SrCu4Si [Cmmm] was studied in DFT (r2SCAN) (remark: metallic, and in good metals electrons carry most of the heat), where its Pugh's ductility index (B/G) equals 2.17, its v$_l$ equals 4.89 km/s, its transverse speed of sound equals 2.61 km/s, its Debye velocity equals 2.92 km/s, its θ$_{Debye}$ equals 347 K and its minimum lattice contribution to the thermal conductivity equals 0.90 W/(m·K).
Y8GeP3Te3 [R-3m] was studied in r2SCAN+rVV10, where its average interband ε₂ between 800 and 2500 nm equals 9.4.
Within DFT (r2SCAN), pentacopper silicide (Cu$_5$Si) [Cm, No. 8] is found to have a ΔE$_f$ of -0.01 eV atom⁻¹.
Within r2SCAN+rVV10, La4Ag5Sb7 [I-42m] is found to have a position of the reflectivity dip of 540 nm and a reflectivity at the dip of 43 %.
Within r2SCAN+rVV10 shifted to the HSE06 gap, PaHgCl$_4$ [Imma, No. 74] is found to have a refractive index n along [100] at λ = 589 nm of 1.91, an index of refraction for b-polarized light (589 nm) of 1.94 and an index of refraction for c-polarized light (589 nm) of 1.87.
BiSmNa$_2$Se$_4$ [P2/m, No. 10] was studied in r2SCAN+rVV10 shifted to the HSE06 gap (remark: 4f levels left out), where its calculated absorption edge offset above E$_g$ equals 0.45 eV, its optical absorption edge at 10 μm⁻¹ (direct transitions only) equals 3.11 eV, its α$_{direct}$ at λ = 589 nm equals 0.00 per μm and its ideal solar cell efficiency η (thickness L = 0.5 μm, direct absorption) equals 8.9 %.
Within DFT (r2SCAN), AlAuY$_2$ [P4/mmm, No. 123] is found to have an electron occupation of the 4d subshell per yttrium atom of 2.1, an occupied Y 4d band centre relative to E$_F$ of -2.40 eV, an electron occupation of the 5d subshell per gold atom of 9.6, an occupied Au 5d band centre relative to E$_F$ of -4.96 eV, an electron occupation of the 3p subshell per aluminum atom of 2.4 and an occupied Al 3p band centre relative to E$_F$ of -2.05 eV.
GaMgSr$_3$ [Cmcm, No. 63] was studied in DFT (r2SCAN), where its C$_{abs}$/V of a small sphere in water (400–700 nm) equals 39 μm²/μm³ and its C$_{abs}$/V of a small sphere in water (700–1350 nm) equals 6.6 μm²/μm³.
Within DFT (r2SCAN), Pd$_2$CaSb [Pnma, No. 62] is found to have a color coordinate L* of 76, an a* (CIELAB colour) of -2, a CIELAB b* of 3 and a CIELAB chroma of 3.
NpK$_2$Cl$_6$ [C2/m, No. 12] was studied in r2SCAN+rVV10, where its mean atomic volume equals 29.4 A^3/atom.
Within r2SCAN+rVV10 shifted to the HSE06 gap, MgBa$_2$As$_2$ [Cmc2$_1$, No. 36] is found to have a long-wavelength refractive index of 2.85, an ε$_∞$ of 8.13, a refractive index n (λ = 589 nm) of 3.49, an optical anisotropy Δn in the long-wavelength limit of 0.085, a birefringence (λ = 589 nm) of 0.154 and an optical absorption edge at 1 μm⁻¹ (direct transitions only) of 1.66 eV.
Ag$_2$BaSiSe$_2$S$_2$ [C2, No. 5] was studied in r2SCAN+rVV10, where its m$_e$* at 5° from c equals 0.19 m_e, its electron effective mass along the b axis equals 0.26 m_e and its effective mass of electrons at an angle of 5° to the normal of the (100) plane equals 0.41 m_e.